At the DFT-r2SCAN level, a sulfur-on-oxygen substitution in ferroelectric orthorhombic HfO₂ (lattice site of multiplicity 4 and Wyckoff letter a, bonded to 3 Hf and 1 O, bond lengths averaging 2.21 Å) (remark: this charge state isn't settled) shows a shortest S–Hf separation, defect charge -2 of 2.39 Å, a displacement of S from the lattice site in charge state -2 of 0.35 Å, a shortest S–Hf separation, defect charge -4 of 2.38 Å and a displacement of S from the lattice site in charge state -4 of 0.37 Å.